Calculated properties

At the vdW-DF3-opt2 level, 3R-NbS2 (+0.75% shear strain between [11-20] and [1-100]) shows a calculated bandgap energy of 0.0 eV. When unstrained NbS2 (phase not stated) is measured, the band gap is 0 eV (a metal, no gap).

At the HISS level, Cs2NiF5 (cesium nickel fluoride) [No. 123] shows a calculated bandgap energy of 4.8 eV.

At the HISS+SOC level, AgAlTe2 [I-42d] (-0.8% biaxial strain in the (110) plane) shows a calculated bandgap energy of 2.3 eV. When unstrained AgAlTe2 (chalcopyrite, I-42d) is measured, the band gap is 2.27 eV (direct).

According to HSE12s, InRh2Si [P4/mmm] has a calculated bandgap energy of 0.0 eV.

At the rev-vdW-DF2 level, Cd4 Ge1 S5 [No. 139] (on the lattice of Cd4SnS5) shows a calculated bandgap energy of 0.0 eV.

According to HSE, ordered In0.25Ga0.25Al0.5Sb [No. 8] has a calculated bandgap energy of 1.0 eV.

At the B1WC level, Al1 Ga1 O2 S2 Zn1 [No. 5] (-2% biaxial strain in the (001) plane) shows a calculated bandgap energy of 2.6 eV.

At the HSE level, CsRb3TlBr5 (cesium rubidium thallium bromide) [No. 1] shows a calculated bandgap energy of 4.7 eV.

At the PBE0 level, SnSc4Te7 (tin scandium telluride) [No. 164] shows a calculated bandgap energy of 1.3 eV.

According to HSE, Al1 B1 N2 [No. 31] (-1% biaxial strain in the (001) plane) has a calculated bandgap energy of 5.8 eV.

According to r²SCAN, Li2BaSe2 (lithium barium selenide) [No. 164] has a calculated bandgap energy of 3.0 eV.

According to HSE, NbMoSi (niobium molybdenum silicide) [No. 189] has a calculated bandgap energy of 0.0 eV.